Calculated properties

interstitial C at the coincidence interface of C54 TiSi2(001) with N-terminated wurtzite AlN(000-1), 1 solute per 0.79 nm², 4:9 surface-cell coincidence, twist 0.1°, AlN strain 2.5% and 1.9%, axes set so that a < b < c by r²SCAN (remark: not checked against measurements; an idealized interface, with no sites tried inside the AlN; the fracture surfaces are metastable; the conductor would break within itself first) => ΔE_FS of an interstitial solute, bulk TiSi₂ site to TiSi₂ fracture surface (negative if bound) -2.38 eV